Calculated properties

crystal & system & method & remark & ²⁹Si a$_{iso}$ [MHz] & axial component b of the ²⁹Si hyperfine tensor (A∥ = a + 2b) [MHz] \\
\hline
4H-SiC & copper-for-silicon substitution, 4H polytype, charge -1, spin 1, on the hexagonal site of Si, about C3v symmetry, nucleus: Si with 4 C at 1.82 to 1.90 Å, 3.04 Å from the atom with the most spin, mean of 3 alike & HSE06 & not fully relaxed; the isotropic part lacks core polarization & -4.46 & -0.80 \\
diamond cubic Si & iron on a lattice site, charge +1, spin 3/2, about Cs symmetry, nucleus: Si with 3 Si at 2.33 to 2.37 Å and 1 Fe at 2.36 Å, 2.36 Å from the atom with the most spin & HSE06 & not fully relaxed; may be spin-contaminated; not a gapped ground state in this method; sensitive to the k-mesh; the isotropic part lacks core polarization & 9.58 & -0.89 \\